Calculated properties

[r2SCAN] hexagonal ScY3 (space group P-6m2): states at the Fermi level = 0.79 per eV per atom
[r2SCAN] Cr6BC3 (space group Amm2): states at the Fermi level = 0.51 per eV per atom
[r2SCAN] hexagonal Al2CoZr3Hf3 (space group P-62m): states at the Fermi level = 1.14 per eV per atom
[r2SCAN] tetragonal Al4GaPt3La2 (space group P-4m2): states at the Fermi level = 0.63 per eV per atom